DFT results

Q: What does GGA-PBEsol give for AlFe2Mn [I4/mmm, tetragonal]?
A: The maximum atom-resolved spin moment is 2.155 Bohr magnetons.

Task: estimate the GGA-PBEsol result for bixbyite In2O3 (remark: doubtful: two programs disagree under PBEsol).
Answer: hole effective mass mh* harmonically averaged over directions 6.832 m0

Task: estimate the PET-MAD-S 1.6+D3(BJ) (machine-learned potential) result for ordered Ga0.5Al0.5N [P4/mmm, tetragonal].
Answer: lowest zone-centre optic mode frequency (negative when imaginary) 236.1 cm^-1

Task: estimate the PBE+D3(BJ) result for Mo4Se4TeS3 [Cm, monoclinic] (+2% uniaxial strain parallel to [100]).
Answer: hole effective mass mh* harmonically averaged over directions 1.093 m0, strain energy per atom 1.293 meV atom⁻¹ and uniaxial stress (tension positive) 0.984 GPa